Compound	Space group	System	Functional	Energy above the competing-phase mixture (RPBE) [meV per atom]
Mg$_3$PtAg$_2$	P-3m1, trigonal	compare: mixture	RPBE against the same mixture relaxed again	2